Computed values

Task: estimate the LDA result for FeB-type zirconium monogermanide.
Answer: energy of formation -0.91 eV/atom

Q: What does GGA-PBEsol give for LaZn3Ge (space group Cmcm, No. 63)?
A: The energy of formation is -0.49 eV/atom.

Q: What does r²SCAN give for HfTiInN (space group P-3m1)?
A: The energy of formation is -1.16 eV/atom.

Task: estimate the r²SCAN result for La2ZrN3 (space group Immm, No. 71).
Answer: energy of formation -1.61 eV/atom

Task: estimate the r2SCAN+rVV10 result for AgTe3 (space group Im-3m, No. 229).
Answer: energy of formation -0.02 eV/atom

Q: What does r²SCAN give for Cu2ZnSnSe2S2 (space group Pmn21, No. 31)?
A: The energy of formation is -0.52 eV/atom.

Q: What does r²SCAN give for BaPdSi (space group P213, No. 198)?
A: The energy of formation is -0.80 eV/atom.

Q: What does r2SCAN+rVV10 give for Cd12Zn3PdTe16 (space group Fmm2)?
A: The energy of formation is -0.45 eV/atom.

Q: What does HSE give for TlFeF6 (space group R-3, No. 148)?
A: The energy of formation is -2.26 eV/atom.

Q: What does r²SCAN give for CeHfNi2 (space group Amm2, No. 38)?
A: The energy of formation is -0.33 eV/atom.

Task: estimate the r²SCAN result for SrTm7Ta8C16 (space group P-1, No. 2).
Answer: energy of formation -0.61 eV/atom

Q: What does r2SCANh give for AgMg2InTe4 (space group I-42m)?
A: The energy of formation is -0.76 eV/atom.

Q: What does r²SCAN give for CaRu2As2 (space group I4/mmm, No. 139)?
A: The energy of formation is -0.74 eV/atom.

Q: What does HSE give for MgInGaTe4 (space group I-4, No. 82)?
A: The energy of formation is -0.62 eV/atom.

Q: What does r2SCAN+rVV10 give for Sr4As2O (space group I4/mmm)?
A: The energy of formation is -1.88 eV/atom.

Task: estimate the PBE0 result for In2SiF6 (space group Fm-3m, No. 225).
Answer: energy of formation -2.66 eV/atom